{"compound": "Ge", "space_group": "Fd-3m", "system": "Ga on Ge's site at the extrinsic stacking fault on (111), charge -1, relative to its site in the bulk", "method": "HSE06 on r²SCAN geometries (VASP)", "remark": "not checked against measurements", "segregation energy in a cubic-stacked layer 1.2 Å from the fault centre [eV]": 0.018, "segregation energy in a hexagonally stacked layer 2.0 Å from the fault centre [eV]": 0.013, "segregation energy in a hexagonally stacked layer 4.5 Å from the fault centre [eV]": 0.009}
{"compound": "SiC", "space_group": "P63mc, No. 186", "system": "Ti_Si substitutional defect at a (0001) double Shockley SF (DSSF) with (6,2) stacking, 4H stacking, Zhdanov numbers ordered toward the Si-polar face, net charge 0, vs. its bulk k site", "method": "HSE06 on r²SCAN geometries (VASP)", "remark": "not checked against measurements", "site energy E_site in cubic (ABC) stacking at a distance of 0.9 Å from the central plane of the fault in the anion-face direction [eV]": 0.083, "site energy at 1.6 Å from the fault center toward the cation face (cubic stacking) [eV]": 0.082, "site energy at 4.1 Å from the fault center toward the cation face (cubic stacking) [eV]": 0.078}